Computed values

Within HSE06 on r²SCAN geometries, Re-doped InGaZnO₄ (R3m, 11.1% of Zn sites substituted, 1.4×10²¹ cm⁻³) (crystal with Ga and Zn in different layers, neutral dopants repeated periodically, lattice constants of the undoped crystal (r2SCAN), site symmetry 1, SOC excluded) (remark: not checked against measurements; another form is close in energy, and other methods may prefer it) is found to have a mean energy of the lowest minority-spin Re d level in the conduction band above the valence band edge of 5.48 eV, a lowest minority-spin conduction-band Re d level, bottom relative to E_VBM of 5.31 eV, a minority-spin lowest Re d band top in the conduction band, referenced to the valence band maximum of 5.65 eV, a percent occupancy of the lowest minority-spin Re d resonant level in the conduction band of 0.0 % and a localization on Re of the lowest minority-spin Re d level in the CB of 67 %.